Simulation summary

crystal; symmetry; case; functional; remark; result
CH3C(O)O adsorbed on Ir(111) precovered with 9.7 O per nm²; -; 1.03 nm² cell; RPBE//rev-vdW-DF2; "the same calculation in rev-vdW-DF2 missed its lab check on clean surfaces; the layer rearranges into a higher form than its reference, and a lower one may exist; the search may have missed a lower arrangement of the layer"; "formation energy (against CH4(g), H2O(g) and H2(g)) 3.40 eV; change in adsorption energy from the clean surface (positive if weaker) 0.90 eV"
indium gallium zinc oxide (InGaZnO4); P2/m, no. 10; interstitial nitrogen (N_i), Ga and Zn ordered in rows, charge +2, spin 1/2, about Cs symmetry, nucleus: In with 6 O at 2.10 to 2.39 Å, 3.07 Å from the atom with the most spin, mean of 2 alike; DD-PBE0 on HSE06 geometries; -; net spin on the atom (in its Voronoi cell) 0.004 electrons
isolated neutral Al–Bi atom pair; -; lowest electronic state found, relative to the separate atoms; scalar-relativistic MP2; "not checked against measurements; lacks spin-orbit coupling, which matters here"; "interaction energy (1.6 Å apart) 11.30 eV; interaction energy (1.8 Å apart) 4.029 eV; interaction energy (2 Å apart) 0.637 eV; interaction energy (2.2 Å apart) -0.705 eV; interaction energy (2.4 Å apart) -1.305 eV"
MoS2/WS2/MoS2 trilayer with AbA CaC AbA stacking; -; sites lettered from the bottom, anions in capitals, strained to a common lattice; rev-vdW-DF2; not checked against measurements; "spacing between the facing atomic planes of layers 1 and 2 (from the bottom) 3.034 Å; spacing between the facing atomic planes of layers 2 and 3 (from the bottom) 3.034 Å"
amorphous TiO2 surface bearing 4.1 OH groups per nm²; -; "tetrakis(dimethylamido)titanium adsorbed on a full inhibitor layer of bis(dimethylamino)dimethylsilane (bound by SiMe2(NMe2)2 + H* → SiC4H12N* + C2H7N; 2.0 per nm²), less one molecule per cell,, 1.46 nm² cell, gas at 10 Pa"; transition-state theory on optB88-vdW//r²SCAN+rVV10; "not checked against measurements; one patch of a glass that a learned potential made; with estimated vibrations"; log10 of the equilibrium fractional coverage by the intact molecule, ignoring reactions (250 °C) -5.4
the reaction ZrCpCl2* → ZrCpCl* + Cl* on Si-terminated ZrSi2(021) (axes c < a < b); -; -; r²SCAN+rVV10//rev-vdW-DF2; this method puts whole depositions too far uphill; reaction energy (each species adsorbed separately) 0.02 eV
amorphous Ga2O3; -; O atom (bonded to 3 Ga at 1.85 to 2.15 Å), defect-free, quenched sample 2; r²SCAN with semicore states; "such values missed their lab check; a learned potential made the glass"; quadrupole coupling C_Q of ¹⁷O 6.49 MHz
Mg segregant at the Ti-terminated Mo(110)/TiN(111) coincidence interface; -; one solute atom per 0.98 nm², matched at 14:13 surface cells, rotated by 0.8°, TiN strained by 0.2% and -2.7%; r2SCAN; "not checked against measurements; an idealized interface, with no sites tried inside the TiN"; free-surface segregation energy from a substitutional site in bulk Mo (negative if bound) (solute on the TiN fracture surface) -1.06 eV
amorphous Al2O3 surface bearing 7.2 OH groups per nm²; -; "reaction [C4H12NSi]* + Mo(MeCp)(CO)2(NO) → [C4H12NSi]Mo(MeCp)(CO)(NO)* + CO (Mo(MeCp)(CO)2(NO) = dicarbonyl(methylcyclopentadienyl)(nitrosyl)molybdenum) at a full inhibitor layer of bis(dimethylamino)dimethylsilane (bound by SiMe2(NMe2)2 + H* → SiC4H12N* + C2H7N; 1.8 per nm²), 1.11 nm² cell"; r²SCAN+rVV10; "an unconfirmed saddle; one patch of a glass that a learned potential made; the slab has a lower form"; "Bader charge of the reacting N atom at the transition state -1.43 e; Bader charge of the reacting Mo atom at the transition state 1.54 e; Bader charge of the reacting C atom at the transition state 0.97 e"
atomic Cl on bare m-ZrO2 (-111); -; coverage 0.75 per nm²; HSE06-D3//r²SCAN+rVV10; not checked against measurements; "adsorption energy (negative if bound) -1.55 eV; adsorption energy (against half a free Cl2 molecule) -0.24 eV"
Σ11 (332)[1-10] symmetric tilt grain boundary in diamond-cubic Ge; -; -; HSE06; "from thin grains and few k-points, so it can be tenths of an eV off; may depend on the cell's size"; "calculated band gap 0.59 eV; highest occupied level relative to the bulk valence band maximum -0.12 eV; lowest empty level relative to the bulk conduction band minimum -0.24 eV"
fluorosilicate glass (SiOF) with 7% F (modelled as Si36F8O68); -; one NH3 molecule, at one cell's lowest site, centred 2.32 Å from the nearest atom of the undisturbed glass, closest contact H to F 2.00 Å, at rest; r²SCAN+rVV10; the glass is a bond-switching model; "harmonic wavenumber of the guest with the glass held still (highest mode) 3540 cm-1; harmonic wavenumber of the guest with the glass held still (2nd highest mode) 3520 cm-1; harmonic wavenumber of the guest with the glass held still (3rd highest mode) 3410 cm-1; harmonic wavenumber of the guest with the glass held still (4th highest mode) 1630 cm-1; harmonic wavenumber of the guest with the glass held still (5th highest mode) 1620 cm-1; harmonic wavenumber of the guest with the glass held still (6th highest mode) 1310 cm-1"
GaN(10-10)-supported Mo_6 cluster (bare support); -; -; r²SCAN+rVV10; "this method missed its lab check; reactions weren't searched for, so a lower one may exist"; energy of a form that breaks surface bonds, relative to the lowest intact form 0.06 eV
atomic F adsorbed on N-terminated ε-TaN(10-11); -; -; RPBE//rev-vdW-DF2; the same calculation in rev-vdW-DF2 missed its lab check; "adsorption energy (negative if bound) -5.84 eV; formation energy (against HF(g) and H2(g)) -2.16 eV"
ScRh6P4; P-6; r2SCAN structure; r²SCAN + Boltzmann transport with a constant mean free path; not checked against measurements; "transverse orbital magnetoresistance Δρ/ρ (averaged over three axes, with field times mean free path at 100 T nm) 1.1 %; transverse orbital magnetoresistance Δρ/ρ (averaged over three axes, with field times mean free path at 1000 T nm) 31 %; longitudinal orbital magnetoresistance Δρ/ρ (averaged over three axes, with field times mean free path at 100 T nm) 0.46 %; longitudinal orbital magnetoresistance Δρ/ρ (averaged over three axes, with field times mean free path at 1000 T nm) 11 %"
Mo(C6H6)2 adsorbed on the clean W(110) surface; -; coverage 0.88 per nm², intact; rev-vdW-DF2; "the same calculation in r2SCAN+rVV10 missed its lab check; partly dissociated, with a bond stretched by over 18%"; adsorption energy (negative if bound) -3.35 eV
methylated a-SiO2 representing SiOCH, with surface densities of 2.8 nm⁻² for Si-CH3 and 1.4 nm⁻² for OH; -; reaction O-H* + AlEt3 → O-AlEt2* + C2H6 (AlEt3 = triethylaluminium), 1.45 nm² cell, gas at 10 Pa; transition-state theory on HSE06-D3(BJ)//r²SCAN+rVV10; "r2SCAN+rVV10 missed its lab check on sticking probabilities; one patch of a glass that a learned potential made; the slab may have a lower form"; "log10 of the net rate per site in s⁻¹, ignoring competing reactions (150 °C) 4.4; log10 of the net rate per site in s⁻¹, ignoring competing reactions (250 °C) 4.3; log10 of the net rate per site in s⁻¹, ignoring competing reactions (350 °C) 4.2; log10 of the net rate per site in s⁻¹, ignoring competing reactions (450 °C) 3.7"
a-InGaZnO (In:Ga:Zn = 3:2:1); -; O atom (neighbours Zn at 1.96 Å (which has 4 O), In at 1.99 Å (4 O), In at 2.07 Å (5 O)), defect-free, quenched sample 2; HSE06 ΔSCF on r²SCAN geometries; "not checked against measurements; a learned potential made the glass"; core-level O 1s binding-energy shift (relative to its element's mean in the defect-free film) 0.08 eV
otherwise unpassivated Al0.5Ga0.5As(110) surface; -; reaction H* + H* → H2(g) (recombinative desorption) at two bonded surface atoms (Ga-H and As-H), 1.36 nm² cell; r²SCAN+rVV10; "this method missed its lab check on barriers; a higher saddle may lie on the way; one random arrangement of the alloy"; "activation barrier 1.37 eV; reverse barrier (from the adsorbed products) 1.30 eV"
a Si dangling bond (backed by three C) near the interface of SiO2 on 4H-SiC(11-20); -; 0.8 Å into the 4H-SiC from interface 1, total charge 0, reaction: Si• + H2 → Si-H + H; HSE06; "one path at one site in one model; this method missed its lab check"; "energy of the initial state relative to the neutral dangling bond alone and H2 in the gas 0.12 eV; energy of the transition state relative to the neutral dangling bond alone and H2 in the gas 0.81 eV; energy of the final state relative to the neutral dangling bond alone and H2 in the gas 0.74 eV; reaction energy from separated reactants to separated products 0.66 eV"
substitutional Mn on Ti sites at the (011) twin boundary of C54-TiSi2; -; one solute atom per 1.13 nm², with a the shortest axis and c the longest; r2SCAN; not checked against measurements; "Rice-Wang change in the work of separation per solute atom (negative if embrittling) (solute at its most stable site on either fracture surface) -0.89 eV; change in the work of separation per area (solute at its most stable site on either fracture surface) -0.13 J/m²; free-surface segregation energy from a substitutional site in bulk TiSi2 (negative if bound) (solute at its most stable site on either fracture surface) -0.85 eV"
amorphous Si3N4 surface with 4.3 NH2 nm⁻² and 4.3 NH nm⁻²; -; "reaction C5HF6O2* + H2O → Hhfac + OH* at a full inhibitor layer of hexafluoroacetylacetone (enol) (bound by Hhfac + NH2* → C5HO2F6* + NH3; 1.7 per nm²), 1.16 nm² cell, gas at 10 Pa"; transition-state theory on HSE06-D3(BJ)//r²SCAN+rVV10; "r2SCAN+rVV10 missed its lab check on layers' densities and losses; its edge-sharing tetrahedra may be unusually reactive; one patch of a glass that a learned potential made; the slab has a lower form"; "log10 of the net rate per site in s⁻¹, ignoring competing reactions (150 °C) -11.6; log10 of the net rate per site in s⁻¹, ignoring competing reactions (250 °C) -9.4; log10 of the net rate per site in s⁻¹, ignoring competing reactions (350 °C) -7.9; log10 of the net rate per site in s⁻¹, ignoring competing reactions (450 °C) -6.8"
the gas-phase reaction Ru(PhEt)(cod) → Ru(PhEt) + cod; -; PhEt: ethylbenzene, cod: 1,5-cyclooctadiene; PBE0-D3(BJ); -; "shortest Ru-C distance to the leaving ligand in the reactant 2.124 Å; longest Ru-C distance to the leaving ligand in the reactant 2.138 Å; total Wiberg-Mayer bond order to the leaving ligand 2.19; Bader charge on the leaving ligand in the reactant -0.47 e; electronic dissociation energy to unrelaxed fragments 527 kJ/mol"
the reaction Al(CH3)2* + MoF6* → Al(CH3)2F* + MoF5* on Mo(110); -; -; RPBE//rev-vdW-DF2; "this method puts whole depositions too far uphill; an adsorbed state has a lower form, perhaps behind a barrier; a pose with a barely broken bond is lower"; reaction energy (each species adsorbed separately) -2.04 eV